Calculated properties

crystal	symmetry	system	method	volume [Å³/atom]
ZnHg<sub>2</sub>MgTe<sub>4</sub>	#156	-	mBEEF	33.0
Zn<sub>4</sub>Hg<sub>3</sub>Se<sub>7</sub>	#146	-	r²SCAN+rVV10	25.0
ZnNiLa<sub>2</sub>	#38	3 GPa	HSE06 hybrid DFT	24.5
SnSiGe<sub>2</sub>	#156	under biaxial strain of +1% in the (0001) plane	GFN1-xTB (tight binding)	25.9
Cd<sub>3</sub>BeTe<sub>4</sub>	#156	-	r2SCAN meta-GGA	32.1
Hg<sub>4</sub>S<sub>3</sub>Te	#38	-	BEEF-vdW	30.4
Al<sub>2</sub>PSb	#160	2 GPa	DFT (PBEsol)	23.8
In<sub>2</sub>CaTe<sub>4</sub>	#87	-	mBEEF	39.8
AsBa4Br2Rh	P2/m	-	r²SCAN+D3(BJ)	36.3
AlZnLa	#44	-	r2SCAN meta-GGA	23.0
LuHTeSe	#6	-	vdW-DF-cx	25.3
AlPt<sub>3</sub>	#221	uniaxial strain ∥ [111]: -1.5%	MACE-MPA-0 (machine-learned potential)	15.0